| compound | symmetry | theory | result |
|---|---|---|---|
| BaHfWN4 | P21/m, monoclinic | r²SCAN | elastic constant C46 -9.9 GPa |
| C7H17Cl3NOTa | P-1 | r²SCAN+rVV10 | electron effective mass me* at 9° to [01−1] 4.8 mₑ; electron effective mass me* at 9° from a 14 mₑ |
| C5H8AgBrN2 | C2/m, monoclinic | r²SCAN+rVV10 | theoretical smallest direct gap 3.02 eV |
| V2Rh3Pd | Cmmm, orthorhombic | r²SCAN | bulk modulus B 242 GPa |
| La6CoNi2 | P21/c | r²SCAN | first-neighbor distance r(La–Co) 2.60 Å; first-neighbor distance r(La–Ni) 2.82 Å |
| Ca2Pt3Ga4Ge | P-4m2 | r²SCAN | ε2 at 3 eV excluding the intraband (Drude) term 7.5; ε2 at 5 eV excluding the intraband (Drude) term 6.5 |
| Ba2ZnS3 | Pnma | r²SCAN+rVV10 | mean Bader basin volume V_Bader of Ba 26.3 Å3; mean Bader basin volume V_Bader of Zn 13.3 Å3; mean Bader basin volume V_Bader of S 30.9 Å3 |
| Y4ZnS3 | I4/mmm, tetragonal | r²SCAN | 400–700 nm absorption cross section per volume of a sphere in water in the small-particle limit 26 μm²/μm³; 700–1350 nm absorption cross section per volume of a sphere in water in the small-particle limit 9.0 μm²/μm³ |
| KAm2NbO6 | C2/m, monoclinic | r²SCAN | effective mass of electrons along the crystallographic a axis 4.6 mₑ; electron effective mass along the b axis 10 mₑ |
| Ni2CuSb | I4/mmm, tetragonal | r²SCAN | theoretical Eg 0.00 eV |
| Gd(OH)Se | P21/m, monoclinic | r²SCAN | E above hull 0.0 meV/atom; cohesive energy of the solid 5.08 eV per atom; mass density 6.05 g/cm^3 |
| Y2Rh4GaSi3 | P-4m2, tetragonal | r²SCAN | wavelength of the dip in R(λ) 520 nm; reflectivity at the dip wavelength 44 % |
| Sc2Ir | Pnma, orthorhombic | r²SCAN | mean atomic volume 19.9 A^3/atom |
| LaMgCo2 | Amm2 | r²SCAN | ΔHf 0.10 eV per atom |
| Ba2TmO3Cl | P4/nmm | r²SCAN | ΔHf -3.32 eV per atom |
| Rb2SnS3 | P-1, triclinic | r²SCAN+rVV10 | theoretical Eg 2.75 eV |